Computed values

SevenNet-l3i5 (machine-learned potential) run on CaHOF [R3m], biaxial ε_∥ = -0.8%, (0001) plane (remark: without LO-TO splitting) finished: highest phonon wavenumber at q = 0 (without LO–TO splitting) = 3524 cm^-1
hybrid DFT (HSE06) run on MgRuSi2O6 [C2/m] finished: electron effective mass = 0.46 mₑ
DFT (r2SCAN) run on SrHfO3 [Cmcm], biaxial ε_∥ = -1.5%, (001) plane finished: unit-cell edge length a = 3.158 Å, lattice parameter b = 10.65 Å, cell length c = 7.841 Å, density ρ = 7.912 g/cm³, mean nearest-neighbor separation = 2.165 Å, smallest first-neighbour distance of strontium = 2.463 Å; vs experiment: unstrained SrHfO3 (perovskite): density 7.74 g/cm³ (from unit-cell volume)
DFT (r2SCAN) run on B20 PtAl, +3.6% uniaxial strain parallel to [111] (remark: without LO-TO splitting) finished: highest phonon wavenumber at q = 0 (without LO–TO splitting) = 338 cm^-1
hybrid DFT (HSE06) run on MgPtPd2 [P4/mmm], biaxial ε_∥ = +2%, (001) plane finished: mean atomic volume = 15.4 A^3/atom
DFT-PBEsol run on CuIrGa2 [Fm-3m], constrained to the LiIrGa2 lattice finished: mean density of states in a window of roughly ±0.2 eV centred on E_F = 0.405 states/eV per atom, average v_F = 7.766 10⁵ m/s
DFT-PBEsol run on Ba3CaTe4 [Cmmm], -2% biaxial strain in the (001) plane finished: theoretical band gap E_g = 1.26 eV
mBEEF run on TaO2F [Imma] finished: mean atomic volume = 15.1 A^3/atom
PET-OMat-S (machine-learned potential) run on Sc3In2Al2N7 [R-3m], biaxial ε_∥ = +1%, (0001) plane finished: mean atomic volume = 11.2 A^3/atom
SCAN run on HfAuAl [F-43m] finished: theoretical smallest valence-to-conduction band gap at the same k-point = 0.879 eV
TASK run on Cd2Mg2SeTe3 [R3m] finished: hole conductivity effective mass (directional harmonic mean) = 0.403 mₑ
DFT (r2SCAN) run on TaPtCuAl [F-43m] finished: elastic constant C44 = 71.25 GPa, Poisson's ratio ν_H in the Hill approximation = 0.413